MgBe4TeSe4(120) (space group I-4)
functional: r2SCAN+rVV10
ionization potential (IP): 6.08 eV

CdBeTe2(102) (space group I-42d)
functional: r2SCAN+rVV10
ionization potential (IP): 5.55 eV

CsSnBi(110) (space group Cmc2_1)
functional: DFT (r2SCAN)
ionization potential (IP): 2.80 eV

SrCaHgGe(101) (space group P4/nmm)
functional: DFT (r2SCAN)
ionization potential (IP): 2.90 eV

Cs2AlTe2I (space group I-4m2), (112) surface
functional: DFT (r2SCAN)
ionization potential (IP): 4.51 eV

Cs2Hf3O6(O2) (space group Immm), (100) surface
functional: DFT (r2SCAN)
ionization potential (IP): 2.60 eV

HfTiO4 (space group I41/amd), (100) surface
functional: DFT (r2SCAN)
ionization potential (IP): 7.40 eV

rhombohedral lanthanum gallium oxide(10-14) (space group R-3c)
functional: DFT (r2SCAN)
ionization potential (IP): 6.43 eV

YInTe4(001) (space group I4/mcm)
functional: r2SCAN+rVV10
ionization potential (IP): 3.92 eV

CuBe3BS5(011) (space group C222_1)
functional: DFT (r2SCAN)
ionization potential (IP): 5.61 eV

CuSiPS(11-20) (space group R3m)
functional: r2SCAN+rVV10
ionization potential (IP): 5.14 eV

BaCu2O4(100) (space group P4/mnc)
functional: r2SCAN+rVV10
ionization potential (IP): 5.74 eV

HgCd3Se4(010) (space group Pmn2_1)
functional: r2SCAN+rVV10
ionization potential (IP): 5.88 eV

cadmium(II) telluride(100) (space group Pa-3)
functional: r2SCAN+rVV10
ionization potential (IP): 5.41 eV
observed: CdTe (phase not stated): ionisation energy 5.78 eV (photothreshold)

ZnAl2SiN4 (space group P21), (101) surface
functional: DFT (r2SCAN)
ionization potential (IP): 5.32 eV

PtSnS4(100) (space group P2/c)
functional: r2SCAN+rVV10
ionization potential (IP): 6.67 eV